[r2SCAN+rVV10] V3TaTe8 [R-3m]: magnetization = 0.18 T, spin polarization ratio at the Fermi level = 64 %
[r2SCAN] RhNi2Ge [Fmmm]: magnetization = 0.24 T, spin polarization ratio at the Fermi level = -55 %
[r2SCAN] Eu3VO8H3 [P21/m]: magnetization = 1.27 T, spin polarization ratio at the Fermi level = 100 %
[r2SCAN] CoMnYSi2 [I-4m2]: magnetization = 0.53 T, spin polarization ratio at the Fermi level = 68 %
[r2SCAN+rVV10] Bi3CeK4S8 [R-3m]: magnetization = 0.027 T
[r2SCAN] IrSc6As2 [P-62m]: magnetization = 0.23 T, spin polarization ratio at the Fermi level = 36 %
[r2SCAN] Al2NiY3 [Pnma]: magnetization = 0.051 T, spin polarization ratio at the Fermi level = 7 %
[r2SCAN] PdMnLi3O6 [C2]: magnetization = 0.22 T, spin polarization ratio at the Fermi level = 99 %
[r2SCAN] CuY2Ge2 [C2/m]: magnetization = 0.072 T, spin polarization ratio at the Fermi level = -38 %
[r2SCAN+U] FeCrO3 [R-3]: magnetization = 0.47 T
[r2SCAN+U+rVV10] MnIrBr6 [P-31m]: magnetization = 0.21 T, spin polarization ratio at the Fermi level = 100 %
[r2SCAN+rVV10] KBiCuCl6 [C2]: magnetization = 0.045 T
[r2SCAN] Cu3Ni12Cr [P4/mmm]: magnetization = 0.41 T, spin polarization ratio at the Fermi level = -52 %
[r2SCAN+rVV10] RbV5Te8 [C2/m]: magnetization = 0.31 T, spin polarization ratio at the Fermi level = 92 %
[r2SCAN] GaTi10Sb5 [I422]: magnetization = 0.031 T, spin polarization ratio at the Fermi level = 7 %
[r2SCAN] AgKCsF6 [C2]: magnetization = 0.057 T